We ran HSE06 on r2SCAN geometries on a Ga atom (bonded to 4 O; 3.44 Å from the defect) (the lower in coupling of 2 such) at an O vacancy with one H 2.2 Å away (charge -1; as H on metal; the missing O was bonded to 3 Ga; the metals nearest to the vacant site are Ga at 1.5 Å, Ga at 1.6 Å, Ga at 2.2 Å, In at 3.2 Å and Ga at 3.4 Å) in amorphous In-Ga oxide (In:Ga = 1:5) (remark: such values missed their lab check; a learned potential made the glass; metals trap two of the electrons, and in HSE06 such forms are almost never as stable as charge +1; the sign means little, as η is near 1) and found that its gallium-71 quadrupolar coupling C_Q is -8.9 MHz.

When a Ga atom (bonded to 5 O; 3.57 Å from the defect) at an O vacancy (charge +2; the missing O was bonded to 2 Ga and 1 Zn; nearest metals Zn at 1.9 Å, Ga at 1.9 Å, Ga at 3.0 Å, Zn at 3.3 Å and Ga at 3.5 Å) in amorphous GaZnO_x (Ga/Zn = 2/1) is calculated with LAK on r2SCAN geometries (remark: such values missed their lab check; a learned potential made the glass), the gallium-71 quadrupolar coupling C_Q is 15.9 MHz.